Simulation summary

At the r²SCAN+rVV10 level, Cs3LiCe2Te6 (cesium lithium cerium telluride) (C2/m, #12) shows a formation energy of -1.37 eV/atom.
According to r2SCAN meta-GGA, the Ca-Pd-In compound CaPd9In2 (P4/mmm, #123) has an interband ε2 (3 eV) of 9.5 and an interband ε2 (5 eV) of 5.3.